At the DFT-r2SCAN level, CdSnO2 (space group P4mm) (remark: doubtful: the cell is unstable against strain in DFT) shows an elastic constant C11 of 60.71 GPa, an elastic constant C12 of 61.07 GPa, an elastic constant C13 of 10.41 GPa, an elastic constant C33 of 31.10 GPa and an elastic constant C44 of -26.56 GPa.
According to SevenNet-0 (machine-learned potential), GdScO3 (space group P3m1) has an elastic constant C11 of 204.8 GPa, an elastic constant C12 of 156.5 GPa, an elastic constant C13 of 79.13 GPa, an elastic constant C33 of 134.5 GPa and an elastic constant C44 of 56.38 GPa.
At the EAM (force field) level, TiCo3Al2 (space group P-3m1) shows an elastic constant C11 of 179.4 GPa, an elastic constant C12 of 96.16 GPa, an elastic constant C13 of 71.03 GPa, an elastic constant C33 of 212.8 GPa and an elastic constant C44 of 17.02 GPa.
At the MACE-MPA-0 (machine-learned potential) level, LaCu2PS2 (space group I4/mmm) shows an elastic constant C11 of 91.13 GPa, an elastic constant C12 of 43.47 GPa, an elastic constant C13 of 27.31 GPa, an elastic constant C33 of 83.06 GPa and an elastic constant C44 of -4.95 GPa.
At the SevenNet-0 (machine-learned potential) level, NaSb2 (space group Fd-3m) shows an elastic constant C11 of 32.81 GPa, an elastic constant C12 of 35.30 GPa and an elastic constant C44 of -15.96 GPa.
At the PET-OMat-S (machine-learned potential) level, LiAuAgAl (space group F-43m) shows an elastic constant C11 of 68.40 GPa, an elastic constant C12 of 89.50 GPa and an elastic constant C44 of 41.85 GPa.
At the MACE-MPA-0 (machine-learned potential) level, YLuO3 (space group R-3c) shows an elastic constant C11 of -1934 GPa, an elastic constant C12 of 2366 GPa, an elastic constant C13 of 65.55 GPa, an elastic constant C33 of 172.5 GPa and an elastic constant C44 of 54.99 GPa.
At the SevenNet-0 (machine-learned potential) level, Pb6C5Ge (space group P3m1) shows an elastic constant C11 of 105.9 GPa, an elastic constant C12 of 65.32 GPa, an elastic constant C13 of 59.60 GPa, an elastic constant C33 of 116.1 GPa and an elastic constant C44 of -2.97 GPa.
At the PET-MAD-S 1.6 (machine-learned potential) level, AlBNSb (space group R3m) shows an elastic constant C11 of 114.5 GPa, an elastic constant C12 of 108.8 GPa, an elastic constant C13 of 17.73 GPa, an elastic constant C33 of 84.60 GPa and an elastic constant C44 of -32.85 GPa.
According to PET-MAD-S 1.6 (machine-learned potential), InBN2 (space group P3m1) (remark: doubtful: the cell is unstable against strain in DFT) has an elastic constant C11 of 13.37 GPa, an elastic constant C12 of 367.0 GPa, an elastic constant C13 of 115.7 GPa, an elastic constant C33 of 570.4 GPa and an elastic constant C44 of 42.04 GPa.
According to LAK, Ca2AuN (space group Fm-3m) (remark: doubtful: the cell is unstable against strain in DFT) has an elastic constant C11 of 184.5 GPa, an elastic constant C12 of 21.11 GPa and an elastic constant C44 of -29.75 GPa.
According to SevenNet-0+D3(BJ) (machine-learned potential), BaFCl (space group F-43m) (at 4 GPa) has an elastic constant C11 of 76.76 GPa, an elastic constant C12 of 44.42 GPa and an elastic constant C44 of -9.50 GPa.
According to PET-OMat-S (machine-learned potential), AsGa3N4 (space group P3m1) has an elastic constant C11 of 255.3 GPa, an elastic constant C12 of 93.93 GPa, an elastic constant C13 of 57.65 GPa, an elastic constant C33 of 155.2 GPa and an elastic constant C44 of -66.17 GPa.
At the vdW-DF-cx level, body-centered cubic Ti (remark: doubtful: the cell is unstable against strain in DFT) shows an elastic constant C11 of 104.3 GPa, an elastic constant C12 of 122.5 GPa and an elastic constant C44 of 43.47 GPa.
At the PET-OMAD-S (machine-learned potential) level, La8Se (space group P-62m) shows an elastic constant C11 of 28.34 GPa, an elastic constant C12 of 26.41 GPa, an elastic constant C13 of 28.69 GPa, an elastic constant C33 of 40.91 GPa and an elastic constant C44 of -5.40 GPa.
According to MACE-MPA-0 (machine-learned potential), NbMo (space group R-3m) has an elastic constant C11 of 285.7 GPa, an elastic constant C12 of 167.8 GPa, an elastic constant C13 of 141.6 GPa, an elastic constant C33 of 344.3 GPa and an elastic constant C44 of 8.56 GPa.